[the study of doping limits (r2SCAN+rVV10, against HSE06's band edges)] zinc tin nitride (Pmc21, orthorhombic): p-type pinning level E_pin − E_VBM = 0.89 eV, E_CBM − E_pin for n-type doping = -1.00 eV